Calculated properties

According to DFT (r2SCAN), Mo3Nb (space group Cmcm) has a density of 9.797 g cm⁻³, an average distance from each atom to its closest neighbor of 2.745 Å, an a-axis length of 6.372 Å, a b lattice parameter of 8.988 Å, a c-axis lattice parameter of 4.508 Å and a Mo-site bond length averaged over the 8 nearest neighbours of 2.756 Å.
According to DFT (r2SCAN), Ti3TaAl2N2 (space group P3m1) has a density of 6.373 g cm⁻³, an average distance from each atom to its closest neighbor of 2.273 Å, an a-axis length of 2.979 Å, a c-axis lattice parameter of 13.78 Å and a Ta-site bond length averaged over the 3 nearest neighbours of 2.175 Å.
At the DFT (r2SCAN) level, Y4AgAl3 (space group I4/mmm) shows a density of 4.758 g cm⁻³, an average distance from each atom to its closest neighbor of 3.129 Å, an a-axis length of 5.096 Å, a c-axis lattice parameter of 14.63 Å and an Y-site bond length averaged over the 8 nearest neighbours of 3.137 Å.
According to DFT (PBEsol), KSbTe2 (space group P4mm) has a density of 4.494 g cm⁻³, an average distance from each atom to its closest neighbor of 2.967 Å, an a-axis length of 4.418 Å and a K-site bond length averaged over the 6 nearest neighbours of 3.540 Å.
At the DFT (r2SCAN) level, BaAgAl6 (space group P4/mmm) shows a density of 3.917 g cm⁻³, an average distance from each atom to its closest neighbor of 2.764 Å, an a-axis length of 4.542 Å, a c-axis lattice parameter of 8.367 Å and a Ba-site bond length averaged over the 16 nearest neighbours of 3.534 Å.
According to DFT (r2SCAN), CdLaY (space group Cmcm) has a density of 6.230 g cm⁻³, an average distance from each atom to its closest neighbor of 3.248 Å, an a-axis length of 5.326 Å, a b lattice parameter of 12.72 Å, a c-axis lattice parameter of 5.353 Å and a Cd-site bond length averaged over the 12 nearest neighbours of 3.464 Å.
At the DFT (r2SCAN) level, AgPdAl2 (space group Fm-3m) shows a density of 7.418 g cm⁻³, an average distance from each atom to its closest neighbor of 2.692 Å, an a-axis length of 6.216 Å and an Ag-site bond length averaged over the 8 nearest neighbours of 2.692 Å.
At the DFT (PBEsol) level, Pb4CdSe2Te3 (space group R3m) shows a density of 8.203 g cm⁻³, an average distance from each atom to its closest neighbor of 3.070 Å, an a-axis length of 4.401 Å, a c-axis lattice parameter of 53.65 Å and a Cd-site bond length averaged over the 6 nearest neighbours of 3.016 Å.